Calculated properties

We ran r2SCAN on r2SCAN+rVV10 geometries on a surface W atom (bonded to 2 O and 10 W, and to N of the adsorbate; 1.0 Å below the adsorbate-free surface's top heavy atom) beside the adsorbed product of the step Ti(NMe2)4 → Ti(NMe2)3* + NMe2* on W(110) surface with a 1/2 ML (2×1) oxygen overlayer in threefold sites (surface coverage 0.88 nm⁻²) (remark: the product may have lower forms) and found that its Bader charge of W (ground state) is 0.86 e and its Bader charge of W (with the core hole, counting its charge) is 0.30 e.